W$_2$SnS$_5$Te (Cm) by HISS -> computed band-gap energy 0.9 eV
Zr$_3$Pd$_4$Bi$_3$As (I222) by GW (G0W0 from r2SCAN) -> computed band-gap energy 0.6 eV
TaMoSe$_2$Te$_2$ (P3m1) by DFT-r2SCAN -> computed band-gap energy 0.0 eV
Mo3V (Cmcm) by DFT-HSE06 -> computed band-gap energy 0.0 eV
Mg2ZrO4 (Imma) by DFT-HSE06 -> computed band-gap energy 5.5 eV
LiCuIn$_2$Te$_2$Se$_2$ (Fmm2) by SCAN -> computed band-gap energy 0.4 eV
HfTaAl (Ima2), at the lattice parameters of HfTaGa by DFT-HSE06 -> computed band-gap energy 0.0 eV
ReCoGe (P63/mmc) by HISS -> computed band-gap energy 0.0 eV